Relaxed structures from a DFT study of randomly placed Zr atoms on Al sites in CuAl2 (I4/mcm); 2.9 per 100 lattice sites, or 4% of the Al sites

They can include metastable forms, forms that only their symmetry keeps from distorting, and reference structures, such as a clean host or a free molecule. Many lattices were held, and may come from another functional. Learned potentials proposed many of the starting structures, and made any amorphous part.

A periodic cell (134 Al, 70 Cu and 6 Zr atoms), relaxed in PBEsol with the lattice free:
210
Lattice="-11.9639 -5.9576 4.8276 -6.0527 12.0266 -4.8651 -3.0006 -9.02 -12.1948" pbc="T T T"
Cu -9.028 3.015 -15.824
Al -8.168 -1.097 -14.632
Al -10.144 0.885 -14.601
Al -7.578 1.481 -14.601
Cu -8.943 -3.084 -13.387
Cu -12.068 -0.046 -13.372
Cu -9.065 3.036 -13.388
Al -17.047 -3.914 -12.265
Al -18.97 -1.941 -12.294
Al -10.071 -1.11 -12.255
Al -10.926 -4.078 -12.203
Al -5.002 -3.983 -12.18
Al -6.965 -2.067 -12.176
Al -14.108 0.868 -12.182
Al -11.129 2.039 -12.183
Al -3.954 -6.978 -12.146
Al -14.097 -5.098 -12.107
Al -8.043 -5.09 -12.108
Al -12.909 -2.127 -12.111
Al -16.07 -1.032 -12.089
Al -7.025 4.007 -12.111
Al -8.22 0.902 -12.045
Cu -8.987 -9.017 -10.991
Cu -18.028 -5.956 -11.005
Cu -12.025 -6.005 -10.99
Cu -6.006 -6.02 -10.952
Cu -15.007 -3.023 -10.981
Cu -12.057 -0.013 -10.955
Cu -6.057 0.019 -10.981
Cu -9.075 3.096 -10.991
Cu -8.982 -3.034 -10.921
Al -8.151 -0.883 -9.89
Al -9.905 -11.067 -9.792
Al -6.933 -10.028 -9.752
Al -12.914 -9.902 -9.832
Al -16.99 -7.969 -9.778
Al -11.003 -8.004 -9.751
Al -14.041 -6.937 -9.775
Al -15.959 -5.039 -9.769
Al -12.975 -3.934 -9.778
Al -6.91 -3.929 -9.811
Zr -17.6 -2.483 -9.789
Al -11.043 -2.02 -9.757
Al -5.031 -1.99 -9.84
Al -14.109 -0.989 -9.758
Al -16.021 0.895 -9.78
Al -10.043 1.04 -9.788
Al -12.98 2.031 -9.751
Al -7.011 2.098 -9.79
Al -11.101 4.01 -9.784
Al -8.089 5.204 -9.766
Al -5.04 -8.036 -9.719
Al -8.068 -6.973 -9.732
Al -9.977 -5.053 -9.726
Al -4.017 -4.925 -9.651
Cu -11.948 -11.907 -8.585
Cu -8.929 -9.099 -8.57
Cu -14.941 -8.955 -8.585
Cu -18.028 -5.95 -8.559
Cu -12.066 -5.921 -8.564
Cu -15.035 -2.996 -8.553
Cu -6.021 0.033 -8.562
Cu -18.116 0.061 -8.587
Cu -15.022 2.989 -8.559
Cu -9.036 3.093 -8.586
Cu -5.994 6.027 -8.566
Cu -5.997 -5.988 -8.529
Cu -8.994 -2.941 -8.531
Cu -12.047 0.015 -8.543
Al -16.089 -0.999 -7.49
Al -17.084 2.087 -7.452
Al -14.023 -10.987 -7.367
Al -15.964 -6.912 -7.386
Al -12.985 -2.044 -7.356
Al -3.924 -0.863 -7.366
Al -8.089 1.113 -7.371
Al -11.093 2.084 -7.361
Al -12.998 3.998 -7.381
Al -6.988 4.015 -7.38
Al -9.925 5.153 -7.381
Al -7.986 7.087 -7.425
Al -10.981 -9.903 -7.333
Al -12.878 -7.956 -7.339
Al -6.947 -8.048 -7.327
Zr -9.844 -6.873 -7.298
Al -3.93 -6.848 -7.325
Al -14.073 -4.985 -7.327
Al -7.926 -4.901 -7.308
Al -17.071 -3.901 -7.287
Al -11.03 -3.941 -7.334
Zr -5.469 -3.41 -7.315
Al -7.485 -1.47 -7.313
Al -10.066 -0.882 -7.319
Al -14.119 0.931 -7.331
Al -5.06 2.077 -7.342
Al -1.997 -4.877 -7.219
Al -7 9.978 -7.241
Cu -12.013 -11.934 -6.153
Cu -14.937 -8.917 -6.178
Cu -17.989 0.079 -6.156
Cu -9.052 3.062 -6.153
Cu -8.935 -9.131 -6.094
Cu -5.966 -5.964 -6.109
Cu -12.066 -5.9 -6.091
Cu -15.006 -2.953 -6.123
Cu -9.004 -2.928 -6.077
Cu -2.974 -2.865 -6.121
Cu -12.044 0.013 -6.118
Cu -6.009 0.042 -6.105
Cu -15.044 3.028 -6.145
Cu -11.992 6.04 -6.144
Cu -6.009 5.996 -6.134
Cu -9.048 9.022 -6.077
Al -3.944 -4.879 -4.989
Al -15.932 0.968 -4.953
Al -3.92 0.953 -5.015
Al -7.024 2.078 -4.972
Al -11.12 3.931 -5.044
Al -5.033 3.968 -4.968
Al -9.911 6.92 -4.966
Al -14.102 -12.834 -4.938
Al -12.971 -9.909 -4.928
Al -11.032 -8.037 -4.896
Al -8.018 -6.982 -4.916
Al -14.039 -6.875 -4.927
Al -15.96 -4.982 -4.927
Al -9.933 -5.024 -4.916
Al -12.965 -3.901 -4.888
Al -17.018 -1.957 -4.933
Al -11.049 -1.991 -4.868
Al -14.055 -0.933 -4.915
Al -10.038 1.03 -4.907
Al -13.024 2.044 -4.928
Zr -18.482 2.588 -4.935
Al -7.952 4.972 -4.876
Al -13.956 5.097 -4.931
Al -6.901 -3.891 -4.817
Al -4.995 -1.958 -4.822
Al -7.095 7.909 -4.817
Al -8.113 -0.827 -4.738
Cu -14.974 -8.874 -3.735
Cu -5.954 -5.977 -3.707
Cu -11.972 -5.935 -3.685
Cu -14.986 -2.954 -3.701
Cu -8.974 -2.971 -3.689
Cu -2.952 -2.934 -3.675
Cu -12.046 0.044 -3.679
Cu -6.016 0.092 -3.673
Cu -15.029 3.046 -3.686
Cu -9.024 3.03 -3.691
Cu -3.009 3.012 -3.656
Cu -5.964 5.945 -3.665
Cu -12.001 6.053 -3.704
Cu -9.071 8.972 -3.637
Al -12.905 -7.972 -2.573
Al -9.871 -6.903 -2.618
Al -13.974 -4.951 -2.46
Al -7.979 -5.01 -2.494
Al -11.006 -3.905 -2.491
Al -4.989 -3.934 -2.465
Al -12.946 -2.009 -2.476
Al -6.923 -2.01 -2.465
Al -15.942 -0.907 -2.524
Al -9.992 -0.937 -2.46
Al -14.064 1.016 -2.466
Al -11.095 1.996 -2.454
Zr -6.446 3.455 -2.476
Al -13.048 3.994 -2.457
Al -10.456 4.572 -2.481
Al -3.934 -1.038 -2.421
Al -1.929 0.95 -2.426
Al -8.1 0.963 -2.437
Al -4.488 1.521 -2.4
Al -17.043 2.082 -2.427
Al -3.896 5.081 -2.428
Zr -8.433 6.475 -2.439
Al -13.964 7.094 -2.426
Al -11.077 8.071 -2.428
Al -15.891 5.188 -2.343
Cu -11.93 -5.941 -1.271
Cu -8.953 -2.964 -1.269
Cu -14.972 -2.926 -1.272
Cu -12.022 0.022 -1.237
Cu -6.001 0.014 -1.217
Cu -9.012 3.021 -1.236
Cu -2.986 3.011 -1.184
Cu -15.027 3.062 -1.241
Cu -11.958 6.031 -1.222
Al -13.977 -6.857 -0.064
Al -17.161 3.916 -0.147
Al -10.476 -7.481 -0.044
Al -9.89 -4.91 -0.035
Al -12.933 -3.918 -0.049
Al -6.91 -3.941 -0.045
Al -11.008 -1.997 -0.035
Al -4.995 -2.024 0.008
Al -14.051 -0.894 -0.022
Al -8.027 -0.918 -0.024
Al -15.967 1.009 -0.047
Al -9.971 0.984 -0.008
Al -6.986 2.034 0.04
Al -13.011 2.051 -0.01
Al -2.021 -1.018 0.054
Al -3.878 0.892 0.166
Cu -11.944 -5.955 1.19
Cu -8.959 -2.958 1.175
Cu -11.998 0.024 1.188
Al -10.997 -3.88 2.416
Al -12.921 -1.996 2.411
Cu -11.952 -5.963 3.635

A periodic cell (134 Al, 70 Cu and 6 Zr atoms), relaxed in PBEsol with the lattice free:
210
Lattice="-2.9656 -3.015 -12.2234 -2.9761 -15.0092 2.4311 -14.9513 3.0229 2.4735" pbc="T T T"
Cu -5.903 -5.991 -11.035
Cu -8.916 -3.059 -10.983
Cu -2.9 -3.022 -11.008
Al -5.035 -14.064 -9.789
Al -7.903 -13.025 -9.812
Al -9.812 -11.113 -9.794
Al -6.879 -9.96 -9.791
Al -4.943 -8.014 -9.812
Al -7.822 -6.97 -9.797
Al -3.885 -5.032 -9.779
Al -9.902 -4.947 -9.754
Al -12.88 -4.009 -9.771
Al -6.896 -3.989 -9.793
Al -4.958 -2.092 -9.808
Al -13.896 -0.908 -9.751
Al -10.354 -7.472 -9.729
Al -10.971 -2.092 -9.741
Cu -8.895 -15.054 -8.554
Cu -11.808 -12.058 -8.553
Cu -5.915 -11.974 -8.607
Cu -14.943 -8.929 -8.569
Cu -17.898 -5.965 -8.573
Cu -5.919 -6.001 -8.57
Cu -8.918 -9.055 -8.52
Cu -11.953 -6.058 -8.527
Cu -8.959 -3.054 -8.512
Cu -14.884 -2.965 -8.547
Cu -2.957 -2.976 -8.546
Al -13.555 -10.651 -7.562
Al -6.847 -14.084 -7.411
Al -8.026 -11.174 -7.406
Al -4.93 -9.933 -7.414
Al -18.84 -8 -7.366
Al -4.982 -3.984 -7.366
Al -10.956 -16.083 -7.347
Al -12.826 -14.11 -7.288
Al -18.782 -14.013 -7.313
Al -9.91 -13.069 -7.277
Zr -15.522 -12.612 -7.251
Al -10.94 -9.992 -7.294
Al -17.001 -9.936 -7.326
Al -12.915 -8.011 -7.265
Al -6.896 -8.04 -7.344
Al -15.884 -6.97 -7.34
Al -3.932 -7.004 -7.3
Al -13.978 -5.023 -7.323
Al -7.942 -5 -7.319
Al -11.022 -3.995 -7.309
Al -16.941 -3.927 -7.343
Al -6.97 -2.139 -7.313
Al -12.887 -2.045 -7.29
Al -9.908 -0.995 -7.277
Al -15.839 -0.92 -7.29
Al -9.855 -6.873 -7.143
Cu -5.843 -11.935 -6.196
Cu -9.002 -15.206 -6.141
Cu -14.855 -15.062 -6.065
Cu -17.946 -11.957 -6.084
Cu -12.008 -12.031 -6.095
Cu -14.938 -9.07 -6.102
Cu -8.991 -8.972 -6.118
Cu -17.866 -5.978 -6.136
Cu -11.973 -6.012 -6.079
Cu -5.991 -5.983 -6.131
Cu -14.94 -2.976 -6.094
Cu -9.031 -3.022 -6.081
Cu -3 -2.98 -6.107
Cu -11.957 -0.017 -6.049
Zr -8.029 -13.034 -4.983
Al -5.113 -2.177 -4.98
Al -6.929 -15.933 -4.899
Al -10.973 -14.077 -4.892
Al -16.904 -13.981 -4.927
Al -5.036 -13.952 -4.9
Al -19.926 -12.976 -4.894
Al -9.999 -10.986 -4.886
Al -3.816 -11.044 -4.923
Al -7.224 -10.259 -4.944
Al -12.891 -9.969 -4.85
Al -18.844 -9.93 -4.896
Zr -5.225 -8.328 -4.914
Al -16.914 -8.021 -4.905
Al -11.007 -8.033 -4.853
Al -13.992 -6.998 -4.867
Al -8.008 -6.939 -4.884
Al -3.976 -5.112 -4.903
Al -15.84 -5.039 -4.9
Al -12.94 -3.967 -4.873
Al -7.014 -4.013 -4.87
Al -16.991 -2.023 -4.876
Al -8.054 -1.017 -4.864
Al -14.004 -0.945 -4.859
Al -13.989 -13.006 -4.791
Al -15.931 -11.057 -4.796
Al -9.952 -5.046 -4.841
Al -11.033 -2.041 -4.831
Al -15.898 0.994 -4.842
Cu -5.857 -11.907 -3.686
Cu -14.932 -9.045 -3.663
Cu -8.972 -8.976 -3.656
Cu -2.877 -9.048 -3.656
Cu -17.823 -6.013 -3.687
Cu -6.013 -5.989 -3.658
Cu -2.987 -3.069 -3.687
Cu -9.016 -15.158 -3.645
Cu -17.981 -11.968 -3.628
Cu -11.97 -12.03 -3.648
Cu -11.978 -5.988 -3.65
Cu -14.972 -2.99 -3.644
Cu -9.011 -3.014 -3.649
Cu -11.979 0.009 -3.611
Al -11.081 -9.907 -2.567
Al -5.064 -15.933 -2.469
Al -9.899 -13.049 -2.52
Al -8.011 -11.129 -2.523
Al -3.952 -7.012 -2.507
Al -5.02 -4.035 -2.452
Al -4.359 -1.379 -2.475
Al -12.905 -14.066 -2.406
Al -7.003 -13.94 -2.39
Al -15.949 -12.994 -2.414
Al -3.979 -13.006 -2.353
Al -14.005 -11.077 -2.417
Al -16.956 -9.981 -2.397
Al -4.942 -9.941 -2.421
Al -6.891 -8.059 -2.443
Al -12.949 -8.023 -2.444
Al -15.857 -7.011 -2.424
Al -9.971 -6.992 -2.437
Al -8.035 -5.066 -2.44
Al -2.035 -5.069 -2.45
Al -14.009 -5.031 -2.43
Al -17.013 -3.982 -2.435
Al -11.046 -3.963 -2.428
Al -7.003 -2.084 -2.42
Al -12.932 -2.027 -2.399
Al -15.91 -0.951 -2.43
Al -9.943 -0.993 -2.413
Al -13.991 0.97 -2.403
Cu -8.915 -9.073 -1.263
Cu -9 -15.044 -1.22
Cu -17.963 -11.975 -1.195
Cu -11.902 -12.037 -1.233
Cu -5.979 -11.926 -1.229
Cu -14.921 -9.031 -1.21
Cu -2.924 -9.014 -1.222
Cu -11.986 -6.027 -1.216
Cu -5.958 -6.005 -1.21
Cu -14.962 -3.004 -1.206
Cu -8.988 -3.041 -1.214
Cu -2.952 -2.986 -1.233
Cu -11.927 0.001 -1.184
Cu -5.996 -0.019 -1.207
Al -7.975 -7.013 -0.088
Al -9.944 -5.062 -0.087
Al -6.893 -3.94 -0.114
Zr -5.385 -14.386 -0.008
Al -11.017 -14.115 0.007
Al -13.937 -12.974 0.039
Zr -8.5 -12.466 0.031
Al -15.885 -11.065 0.017
Al -3.938 -11.061 0.004
Al -10.452 -10.48 0.001
Al -13.014 -9.981 0.037
Al -6.844 -9.928 -0.008
Al -16.962 -8.073 0.025
Al -4.946 -8.002 -0.002
Al -13.976 -6.995 0.034
Al -2.011 -6.946 -0.035
Al -15.846 -5.044 0.038
Al -3.937 -5.034 -0.011
Al -12.925 -3.971 0.001
Al -0.91 -3.934 -0.036
Al -10.998 -2.043 0.033
Al -8.012 -1.02 0.027
Al -13.968 -0.941 0.013
Al -2.03 -0.903 0.046
Al -15.863 0.959 0.01
Al -9.879 0.963 0.032
Al -5.037 -2.077 0.069
Al -10.872 -7.858 0.164
Cu -17.895 -12.04 1.242
Cu -11.876 -12.032 1.234
Cu -5.979 -11.969 1.216
Cu -14.963 -9.013 1.25
Cu -8.899 -9.047 1.241
Cu -2.953 -8.983 1.196
Cu -11.975 -5.974 1.248
Cu -5.995 -6.023 1.237
Cu -8.972 -3.074 1.233
Cu -14.932 -2.959 1.222
Cu -11.908 0.043 1.244
Al -6.999 -13.978 2.386
Al -3.966 -13.022 2.363
Zr -9.31 -6.354 2.407
Al -14.008 -5.004 2.448
Al -11.061 -3.901 2.429
Al -12.915 -1.974 2.447
Al -9.888 -13.023 2.53
Al -15.805 -12.919 2.453
Al -7.956 -11.07 2.538
Al -17.014 -9.984 2.451
Al -12.924 -7.998 2.482
Al -15.895 -6.957 2.459
Al -13.929 1.002 2.474
Al -13.89 -10.971 2.57
Al -10.974 -9.875 2.562
Cu -17.864 -12.013 3.689
Cu -11.869 -12.024 3.688
Cu -14.997 -8.952 3.687

A periodic cell (134 Al, 70 Cu and 6 Zr atoms), relaxed in PBEsol with the lattice free:
210
Lattice="12.0258 -5.9893 -0.0277 -3.0243 -8.9639 12.2258 -2.9662 -8.9598 -12.2088" pbc="T T T"
Cu -2.893 -8.968 -10.951
Al -0.86 -9.861 -9.761
Al 7.054 -14.069 -9.716
Al 4.026 -12.943 -9.688
Al 2.062 -11.011 -9.672
Cu 3.077 -14.999 -8.58
Cu 6.061 -12.011 -8.509
Cu 0.014 -11.949 -8.525
Cu -2.898 -8.956 -8.519
Cu 3.009 -8.984 -8.491
Al 7.108 -15.995 -7.482
Al 2.058 -12.977 -7.357
Al 5.154 -14.065 -7.339
Al 8.11 -12.925 -7.326
Al 3.963 -11.055 -7.264
Al -1.991 -10.984 -7.26
Al 0.972 -9.92 -7.298
Al 7.004 -9.932 -7.276
Al -0.917 -7.988 -7.305
Al -0.848 -14.045 -7.201
Cu 6.094 -17.944 -6.199
Cu 3.096 -14.985 -6.16
Cu 0.042 -11.953 -6.092
Cu 6.057 -11.961 -6.107
Cu 3.012 -8.98 -6.073
Cu -2.959 -8.941 -6.099
Cu 0.005 -5.982 -6.078
Al 5.168 -15.895 -5.059
Al 4.009 -12.896 -4.97
Al 7.019 -19.83 -4.922
Al 2.183 -17.062 -4.918
Al 8.076 -16.947 -4.947
Al -0.863 -15.831 -4.876
Al 1.042 -13.971 -4.917
Al 7.041 -13.964 -4.911
Al -1.992 -12.872 -4.875
Al 2.074 -11.003 -4.874
Al 8.079 -11.024 -4.868
Al -0.935 -9.906 -4.877
Al 5.052 -9.924 -4.888
Al 0.972 -8.006 -4.864
Al 6.978 -8.021 -4.889
Al -2.025 -6.925 -4.863
Al 3.948 -6.917 -4.869
Al -0.986 -3.972 -4.839
Cu 6.033 -17.956 -3.695
Cu 3.046 -14.899 -3.747
Cu 0.037 -11.931 -3.668
Cu 6.041 -11.923 -3.697
Cu 8.999 -8.994 -3.675
Cu -2.959 -8.937 -3.664
Cu 3.017 -8.947 -3.659
Cu -2.952 -14.831 -3.623
Cu -0.002 -5.99 -3.648
Al 1.029 -15.903 -2.594
Al 7.103 -15.904 -2.561
Al 5.039 -13.838 -2.557
Al 1.467 -19.319 -2.481
Al 4.039 -18.957 -2.517
Al 4.436 -16.417 -2.516
Al 2.068 -12.888 -2.478
Al 9.938 -11.064 -2.457
Al -1.992 -10.963 -2.457
Al 3.987 -10.977 -2.463
Al 11.016 -8.017 -2.459
Al 8.034 -6.971 -2.468
Al 2.114 -6.864 -2.451
Al -2.062 -16.918 -2.424
Al -0.91 -13.984 -2.432
Al -3.9 -12.816 -2.41
Al 0.98 -9.888 -2.444
Al 6.95 -9.938 -2.446
Al -0.962 -8.009 -2.419
Al 5.066 -7.988 -2.442
Al 0.959 -3.922 -2.449
Zr 6.063 -20.941 -2.308
Al 7.95 -13.016 -2.309
Al 4.102 -4.868 -2.305
Cu 0.013 -11.93 -1.251
Cu 3.03 -8.951 -1.252
Cu 8.998 -9.003 -1.27
Cu 2.966 -20.97 -1.211
Cu -0.063 -17.954 -1.181
Cu 6.077 -17.889 -1.216
Cu 9.009 -14.976 -1.237
Cu -3.01 -14.895 -1.234
Cu 3.045 -14.889 -1.226
Cu 5.981 -11.978 -1.226
Cu 0.014 -5.963 -1.239
Cu 6.069 -5.95 -1.227
Cu 3.025 -2.921 -1.216
Al -4.091 -16.813 -0.12
Al 0.994 -8.001 -0.053
Al 2.135 -5.036 -0.146
Al -0.944 -3.926 -0.103
Zr 5.9 -3.079 -0.073
Al 0.983 -1.987 -0.085
Al 4.655 -19.556 0.008
Al 4.037 -16.972 0.015
Al 8.132 -17.021 0.01
Al 1.5 -16.425 0.013
Al -1.072 -15.89 0.011
Zr 6.138 -14.824 -0.04
Al 0.993 -13.867 -0.027
Al -1.984 -12.921 -0.002
Al 3.903 -12.847 -0.007
Al 2.039 -10.963 -0.028
Al 7.996 -11.031 -0.042
Al -0.958 -9.913 -0.015
Al 5.071 -9.928 -0.023
Al 6.998 -8.043 -0.033
Al -2.071 -6.94 -0.038
Al 4.056 -6.924 -0.048
Al 8.139 -5.127 0.012
Al 4.98 -22.114 0.11
Al 7.228 -19.86 0.111
Al 2.06 -18.945 0.05
Al -2.123 -18.78 0.059
Al 10.098 -7.049 0.062
Cu 8.995 -14.979 1.171
Cu 0.015 -11.957 1.197
Cu 5.946 -12.005 1.177
Cu 3.057 -8.965 1.164
Cu 9.035 -9.028 1.155
Cu 0.016 -5.968 1.179
Cu 6.104 -5.986 1.181
Cu 3.027 -2.944 1.195
Cu 2.977 -20.937 1.281
Cu 0.026 -18.02 1.277
Cu 6.023 -17.867 1.274
Cu 3.088 -14.956 1.256
Cu -2.947 -14.933 1.283
Al 7.915 -13.03 2.213
Al 9.913 -11.104 2.249
Al 4.174 -4.928 2.243
Al -0.938 -8.053 2.304
Al 2.161 -6.992 2.338
Al -2.039 -10.998 2.382
Al 3.979 -11.021 2.405
Al 1.032 -9.955 2.4
Al 5.165 -8.076 2.369
Al 8.134 -7.021 2.399
Al 1.51 -4.467 2.435
Zr -0.458 -2.483 2.403
Al -1.987 -16.944 2.485
Al -4.982 -15.894 2.486
Al 7.025 -15.913 2.527
Al -0.945 -13.986 2.464
Al 5.02 -14.003 2.526
Al 2.043 -12.909 2.458
Al 7.073 -10.086 2.515
Al 5.109 -19.999 2.614
Al 0.944 -15.897 2.595
Al -3.936 -12.876 2.551
Al 2.059 -18.908 2.709
Al 3.978 -16.981 2.679
Cu 0.014 -11.979 3.631
Cu 5.975 -12.003 3.644
Cu 9.07 -9.072 3.589
Cu 3.097 -8.987 3.596
Cu -0.07 -5.986 3.648
Cu 6.048 -17.926 3.732
Cu -2.977 -14.928 3.719
Cu 2.98 -14.929 3.708
Cu 9.047 -14.867 3.651
Al 6.915 -14.058 4.821
Zr 8.663 -11.739 4.773
Al -1.067 -10.175 4.806
Al 5.076 -9.964 4.842
Al 7.027 -8.108 4.799
Al 1.239 -7.945 4.777
Al 6.993 -19.973 4.912
Al 8.061 -16.965 4.926
Al 0.937 -13.986 4.901
Al -2.046 -12.934 4.896
Al 3.873 -12.868 4.887
Al 4.054 -6.976 4.863
Al -0.924 -3.936 4.903
Al 2.027 -16.995 4.956
Al -0.963 -15.903 4.95
Al 5.032 -15.899 4.956
Al 1.92 -10.901 4.994
Al -1.308 -7.639 5.046
Cu 5.956 -12.035 6.042
Cu 6.01 -17.949 6.143
Cu 2.955 -14.956 6.118
Cu 9.002 -14.93 6.129
Cu -0.056 -11.985 6.111
Cu 3.068 -8.959 6.08
Cu 0.023 -5.976 6.143
Al 7.111 -10.092 6.966
Al 3.891 -11.043 7.187
Zr 0.34 -9.315 7.22
Al 6.931 -15.922 7.331
Al 4.991 -14.01 7.278
Al 1.953 -12.906 7.317
Al 7.875 -12.948 7.317
Al -0.996 -13.999 7.352
Al -2.138 -11.047 7.36
Al -1.577 -7.422 7.77
Cu 2.966 -14.963 8.53
Cu -0.099 -11.951 8.533
Cu 5.985 -11.954 8.52
Cu 2.934 -8.925 8.488
Cu 8.891 -14.98 8.568
Al 3.935 -13.007 9.645
Al 1.807 -10.881 9.575
Al 6.878 -14.051 9.802
Al -1.041 -9.867 9.783
Cu 8.971 -14.912 10.948
